We ran DFT (r2SCAN) on In5Zr5Nb4N6 [P3m1] and found that its crystal density is 7.86 g cm⁻³, its cohesive energy is 5.81 eV per atom and its electronic DOS g(E_F) is 0.355 per eV per atom.
When Ca3Li4Ge2N6 [C2/m, monoclinic] is calculated with r2SCAN+rVV10, the crystal density is 3.60 g cm⁻³, the decomposition energy (negative if stable) is -32 meV/atom and the cohesive energy is 4.21 eV per atom.
In the lab, AlMnCu2 (Fm-3m) shows a density of 6.55 g/cm³ (bcc, 298 K). When AlMnCu2 Heusler alloy is calculated with DFT-PBEsol, the crystal density is 6.96 g cm⁻³ and the electronic DOS g(E_F) is 0.33 per eV per atom.
When In7BAs8S32 [P-4, tetragonal] is calculated with r2SCAN+rVV10, the crystal density is 3.41 g cm⁻³ and the cohesive energy is 3.37 eV per atom.
We ran r2SCAN+U on K2NiWO10P2 [P41212, tetragonal] and found that its crystal density is 4.00 g cm⁻³ and its decomposition energy (negative if stable) is -24 meV/atom.
We ran DFT (r2SCAN) on CuTiSi [Pnma, orthorhombic] (no spin) and found that its crystal density is 5.68 g cm⁻³, its cohesive energy is 4.99 eV per atom and its electronic DOS g(E_F) is 0.564 per eV per atom.
When Ta3Bi2Tl2CsO12 [R-3m, rhombohedral] is calculated with DFT (r2SCAN), the crystal density is 7.26 g cm⁻³ and the cohesive energy is 5.57 eV per atom.
When CoCaSi2 [P21/m, monoclinic] is calculated with DFT (r2SCAN), the crystal density is 3.93 g cm⁻³, the decomposition energy (negative if stable) is 17 meV/atom, the cohesive energy is 4.56 eV per atom and the electronic DOS g(E_F) is 0.31 per eV per atom.
We ran DFT-PBEsol on IrRu6WTi4Sc4 [Fm-3m, cubic] and found that its crystal density is 9.24 g cm⁻³, its decomposition energy (negative if stable) is 126 meV/atom and its electronic DOS g(E_F) is 0.74 per eV per atom.
When TaRhO4 [Cmmm, orthorhombic] is calculated with DFT (r2SCAN), the crystal density is 8.63 g cm⁻³, the decomposition energy (negative if stable) is 53 meV/atom and the cohesive energy is 6.27 eV per atom.
When Ba4As2Te [Pnma, orthorhombic] is calculated with r2SCAN+rVV10, the crystal density is 4.92 g cm⁻³, the decomposition energy (negative if stable) is 38 meV/atom and the cohesive energy is 4.07 eV per atom.
When Si (diamond, Fd-3m) is measured, the cohesive energy is 4.66 eV per atom (0 K). When Si (phase not stated) is measured, the density is 2.33 g/cm³ (77 K). When Si clathrate VIII is calculated with DFT (r2SCAN), the crystal density is 2.11 g cm⁻³, the decomposition energy (negative if stable) is 108 meV/atom and the cohesive energy is 4.56 eV per atom.